Simulation summary

When LiNO3·H2O (Imm2) (wavelength: 532) is calculated with at 532 nm, r²SCAN carried to HSE06's gap by Miller's rule, the effective nonlinear optical coefficient at 532 nm maximized over phase-matching directions is 1.35 pm/V, the nonlinear optical figure of merit d²/n³ for phase matching at 532 nm is 0.526 pm²/V², the powder SHG coefficient at 532 nm is 1.54 pm/V and the max. d_SHG (all polarizations parallel, λ = 532 nm) is 2.52 pm/V.